First-principles data

Within HSE06, a regular Si-Si bond with added N near the interface of SiO2 on Si(001) (model 2) (1.9 Å into the Si from interface 1) (remark: one site in one model) is found to have a net spin moment of the cell at charge 0 of 1 Bohr magnetons, a minimum bond length at the N atom (N–Si bond), charge state 0 of 1.711 Å, an IAO-based partial atomic charge on N at total charge 0 of -1.09 e and a highest Hirshfeld atomic spin density, on Si, q = 0 of 0.33 Bohr magnetons.